With PBEsol, we obtain for hcp Fe (P6_3/mmc) ((0001)-plane biaxial strain: +0.5%) (remark: without LO-TO splitting) a maximum zone-center phonon frequency (no LO-TO splitting) of 342 1/cm. Calculations on intermetallic NaGa2 (I4/mmm) with PBEsol (remark: without LO-TO splitting) yield a maximum zone-center phonon frequency (no LO-TO splitting) of 178 1/cm. Calculations on HfCo2NiSi4 (Pm) with SevenNet-0 (machine-learned potential) (remark: without LO-TO splitting) yield a maximum zone-center phonon frequency (no LO-TO splitting) of 427 1/cm. With PET-MAD-S 1.6 (machine-learned potential), we obtain for Tl2CdGeTe4 (I-42m) (+1% uniaxial strain along [001]) (remark: without LO-TO splitting) a maximum zone-center phonon frequency (no LO-TO splitting) of 217 1/cm. Calculations on Rb4PF (P-6m2) with PBE+D3(BJ) (remark: doubtful; without LO-TO splitting) yield a maximum zone-center phonon frequency (no LO-TO splitting) of 192 1/cm. Calculations on IrPd3Si4 (Pm) with SevenNet-l3i5 (machine-learned potential) (remark: without LO-TO splitting) yield a maximum zone-center phonon frequency (no LO-TO splitting) of 369 1/cm. Calculations on TiPd2Zn (Fm-3m) with PBEsol (remark: without LO-TO splitting) yield a maximum zone-center phonon frequency (no LO-TO splitting) of 216 1/cm. Calculations on rock-salt LuBi (Fm-3m) with r2SCAN (remark: without LO-TO splitting) yield a maximum zone-center phonon frequency (no LO-TO splitting) of 114 1/cm. Calculations on B2 RuAl (Pm-3m) with revTPSS (remark: without LO-TO splitting) yield a maximum zone-center phonon frequency (no LO-TO splitting) of 327 1/cm. Calculations on TaBSn2 (P3m1) with PBEsol (remark: without LO-TO splitting) yield a maximum zone-center phonon frequency (no LO-TO splitting) of 457 1/cm. With PBEsol, we obtain for a sheet of HfSeTe (+1.5% biaxial strain in its plane) (remark: without LO-TO splitting) a maximum zone-center phonon frequency (no LO-TO splitting) of 205 1/cm. Calculations on a sheet of gallium telluride GaTe with PET-OMAD-S (machine-learned potential) (remark: without LO-TO splitting) yield a maximum zone-center phonon frequency (no LO-TO splitting) of 276 1/cm.